Q: What does r2SCAN meta-GGA give for NdRhIr2B2 (space group Cmmm)?
A: The calculated density is 13.27 g/cm³, the E_compound − E_competing phases is 31 meV atom⁻¹ and the N(EF) is 0.36 per eV per atom.

Task: estimate the r2SCAN+rVV10 result for Sc2GeBr2 (space group R-3m, No. 166).
Answer: calculated density 4.36 g/cm³, E_compound − E_competing phases -40 meV atom⁻¹ and cohesive energy 4.62 eV per atom